DFT results

tetragonal HfO₂ (P4₂/nmc, #137), Si_O defect / r2SCAN meta-GGA (remark: this charge state isn't settled) / distance from the Si atom to its nearest neighbour, O (charge +6): 1.72 Å / displacement of the Si atom from the lattice site (charge +6): 2.54 Å / distance from the Si atom to its nearest neighbour, Hf (charge -2): 2.43 Å / displacement of the Si atom from the lattice site (charge -2): 0.58 Å
m-ZrO₂, Siᵢ defect / HSE06 hybrid DFT / distance from the Si atom to its nearest neighbour, O (charge +4): 1.70 Å / distance from the Si atom to its nearest neighbour, O (charge +2): 1.67 Å / distance from the Si atom to its nearest neighbour, O (charge 0): 1.77 Å